Within r2SCAN meta-GGA, zirconium replacing niobium in Nb4NiAs (P4/mcc, #124) (1 in 16) is found to have a lattice constant a of 6.247 Å, a lattice constant c of 5.066 Å, a mean distance from the doped site to its 5 nearest neighbours of 2.732 Å and a change in volume per atom of 1.003 %. Silver replacing platinum (14-fold site) in Pt3NiAl4 (P4/mmm, #123) (1 in 12) was studied in r2SCAN meta-GGA, where its lattice constant a equals 5.944 Å, its lattice constant c equals 3.136 Å, its mean distance from the doped site to its 14 nearest neighbours equals 2.848 Å and its change in volume per atom equals 0.562 %. The (10-10) surface plane of Mg3RhCu2 (P-3m1, #164) (3.8 Å film) was studied in DFT (PBEsol), where its work function equals 3.50 eV. MgCdSeTe (Cc, #9) was studied in HSE06 hybrid DFT, where its lattice constant a equals 8.876 Å, its lattice constant b equals 8.874 Å, its lattice constant c equals 7.675 Å, its density equals 4.614 g/cm³, its mean distance to the nearest neighbour equals 2.660 Å and its β of the conventional cell equals 125.2 °. A neutral arsenic antisite on the phosphorus site in Hf4Sb2AsP (P-3m1, #164) (32-atom cell) was studied in HISS, where its density of states within about 0.4 eV of the Fermi level equals 0.192 states/eV per atom. Ta4MoRuC2N4 (Cm, #8) was studied in LAK (remark: doubtful: it includes the strain energy of another functional's geometry), where its energy of mixing from Ta2MoCN2 and Ta2RuCN2 in the Pm structure equals 15.68 meV/atom. Within HSE06 hybrid DFT, the (11-20) surface of BaLaPd2Ga2 (P-3m1) (6.8 Å film) is found to have a work function of 2.86 eV. Within r2SCAN meta-GGA, the (11-20) surface of Cu3Sn (P63/mmc) (5.5 Å film) is found to have a surface energy of 0.96 J/m2. Pt4SeS3O16 (Imm2, #44) was studied in mBEEF, where its calculated band gap equals 0.33 eV. Selenium replacing sulfur (site 2 of 2) in Sc4CS3 (I4/mmm, #139) (1 in 12) was studied in r2SCAN meta-GGA, where its substitution energy equals 0.94 eV. Nb2VIr5 (Amm2, #38) was studied in r2SCAN meta-GGA, where its Poisson's ratio (Hill average) equals 0.274, its longitudinal speed of sound in a polycrystal equals 5.522 km/s, its transverse speed of sound in a polycrystal equals 3.079 km/s and its elastic Debye temperature equals 414.9 K. Within r2SCAN+D3(BJ), a neutral copper antisite on the ruthenium site in Ru2CuO6 (P42/mnm, #136) (36-atom cell, from the pure elements) is found to have a formation energy of 2.78 eV. Within DFT (PBEsol), Cd3HgS4 (Amm2) is found to have a mean electron effective mass of 0.07 m_e. Within r2SCAN meta-GGA, a neutral chromium antisite on the manganese site in Cr3MnGa2 (P4mm, #99) (24-atom cell, from the pure elements) (remark: doubtful: the cells may be in different spin or electronic states, so their differences needn't come from the stated change) is found to have a formation energy of -0.07 eV. Within r2SCAN+rVV10, AgCuAl4 (P3m1) is found to have a calculated band gap of 0.00 eV. The (110) surface of Y2NiF8 (C2/m) (11.0 Å film) was studied in PET-OMat-S (machine-learned potential), where its surface energy equals 0.98 J/m2. Within r2SCAN meta-GGA, Fe13Co2Ir (P4/mmm, #123) is found to have a density of states within about 0.4 eV of the Fermi level of 0.551 states/eV per atom, a spin polarisation near the Fermi level of -39.66 %, a shear modulus (Hill average) of 90.65 GPa, a Young's modulus (Hill average) of 235.5 GPa, an elastic constant C11 of 277.7 GPa and an elastic constant C12 of 152.8 GPa. Within r2SCAN+D3(BJ), arsenic replacing selenium in CaCu2Sb2O4Se2 (P-1, #2) (1 in 8) is found to have a density of states within about 0.4 eV of the Fermi level of 0.324 states/eV per atom. Within r2SCAN meta-GGA, IrPtCo6Ni2 (Pm) is found to have a density of 12.04 g/cm³, a mean distance to the nearest neighbour of 2.483 Å, a lattice constant a of 4.483 Å, a lattice constant b of 2.574 Å, a lattice constant c of 10.37 Å and a β of the conventional cell of 98.38 °. The (110) surface plane of CaAgGe2 (Pnma, #62) (9.2 Å film) was studied in DFT-LDA, where its work function equals 4.02 eV. Within r2SCAN meta-GGA, the (001) surface plane of rock-salt YSb (Fm-3m, #225) (15.3 Å film) is found to have a density of states within about 0.2 eV of the Fermi level of 0.077 states/eV per atom. Within rVV10, a sheet of TaWS3Se (Cm) (1 layer) (remark: doubtful) is found to have a work function of 5.91 eV. Within HSE06 hybrid DFT, a neutral carbon antisite on the cadmium site in CdCoC2O6 (R-3, #148) (40-atom cell) is found to have a calculated widest gap near the Fermi level of 3.889 eV, a calculated gap between filled and empty levels of 3.889 eV, a net spin moment of the cell of 12 μB and a largest spin moment on one atom of 2.713 μB. Pd5BiAs (P4/mmm, #123) was studied in DFT (PBEsol), where its density of states within about 0.4 eV of the Fermi level equals 0.529 states/eV per atom. Within DFT (PBEsol), the (0001) surface plane of MgCoO3 (R-3, #148) (9.0 Å film) is found to have an ionization energy of 6.80 eV. A neutral silicon vacancy (site 4 of 7) in SnSi13 (Imm2, #44) (28-atom cell, Si-rich) was studied in PET-OMat-S (machine-learned potential), where its formation energy equals 2.23 eV. Within HISS, the (110) surface of Ti2V2Mn (I4/mmm) (8.5 Å film) is found to have a calculated band gap of 0.00 eV. Within r2SCAN meta-GGA, the (110) surface plane of RuIr3 (P4/mmm, #123) (3.8 Å film) is found to have a density of states within about 0.2 eV of the Fermi level of 1.699 states/eV per atom. Within rSCAN, Rb3ScF6 (Fm-3m, #225) (remark: doubtful: it includes the strain energy of another functional's geometry) is found to have a formation energy of -3.52 eV/atom. Iron replacing niobium in 211 MAX phase Nb2AlC (1 in 16) was studied in HSE06 hybrid DFT, where its density of states within about 0.4 eV of the Fermi level equals 0.286 states/eV per atom, its spin polarisation near the Fermi level equals -4.32 %, its net spin moment of the cell equals 3.706 μB and its largest spin moment on one atom equals 3.369 μB. Within HISS, the (100) surface plane of KPbF2Br (Cmcm, #63) (5.9 Å film) (remark: doubtful: it includes the strain energy of another functional's geometry) is found to have a surface energy of 0.28 J/m2. Within r2SCAN meta-GGA, TaMo6 (I4/mmm) is found to have a volume of 15.9 Å³/atom.